First-principles data

crystal & case & theory & remark & harmonic vibrational wavenumber ν̃ [cm-1] & ω_harm (D in place of H) [cm-1] \\
\hline
OH-terminated α-cristobalite SiO2(101) with 4.9 single Si-OH groups per nm² & band of the rock of CH3 bonded to C (mixed with the twist of CH2 bonded to C and Mo; the higher in wavenumber of 2 such; one mode per cell) at the reacting site after the step O-MoCl4* + AlEt3 → O-MoEtCl3* + AlEt2Cl (earlier: MoCl5 binds at O-H and loses Cl as HCl), cell area 1.6 nm² & r²SCAN+rVV10 & such values missed their lab check in r2SCAN+rVV10; the product may have lower forms & 1226 & 968 \\